First-principles data

The V_Si–P complex in titanium disilicide (space group #70) (5 Ti and 9 Si around the phosphorus atom) was studied in DFT (r2SCAN) (remark: not checked against measurements; a lower, broken-up form of the interstitial isn't counted), where its binding energy of interstitial P to the vacancy (positive if they attract, without zero-point energy) equals 5.15 eV and its binding energy of interstitial P to the vacancy (positive if they attract, with zero-point energy) equals 5.16 eV.
An In atom (neighbours O at 2.04, 2.10, 2.16, 2.22 and 2.34 Å; nearest metal Ga at 3.16 Å; 2.38 Å from the defect) at an O vacancy (charge +1; the missing O was bonded to 3 In and 1 Ga; nearest metals Ga at 1.8 Å, In at 2.3 Å, In at 2.4 Å, In at 3.2 Å and In at 3.7 Å) in amorphous In-Ga mixed oxide with a molar In-to-Ga ratio of 3:1 was studied in DFT (r2SCAN) (remark: not checked against measurements; a learned potential made the glass; it may ionize in a larger cell; this method's Ga and In couplings were 30 to 70% too small in two measured radicals; the isotropic part lacks core polarization; this form is never the stable one in HSE06), where its isotropic ¹¹⁵In hyperfine coupling equals 278 MHz, its principal ¹¹⁵In hyperfine value (smallest in size) equals 269 MHz, its principal ¹¹⁵In hyperfine value (middle in size) equals 272 MHz and its principal ¹¹⁵In hyperfine value (largest in size) equals 293 MHz.
Within r²SCAN+rVV10, the reaction O-H* + ZrCp(NMe2)3 → O-Zr(C5H5)(NMe2)2* + HNMe2 (first ligand exchange) on hydroxylated monoclinic HfO2(001) with 7.6 bridging OH/nm² (periodic surface cell, 1.06 nm²) (remark: this method missed its lab check on barriers; a lower path may exist; crowded by its periodic images; includes a rearrangement after desorption) is found to have an overall barrier (largest rise from any state to a later one, desorption included) of 0.22 eV.
a two-atom system of uncharged Ru and Cs in free space (lowest state found, referenced to the free atoms) was studied in scalar-relativistic PBE0 (remark: not checked against measurements), where its interaction energy (2.4 Å apart) equals -0.497 eV.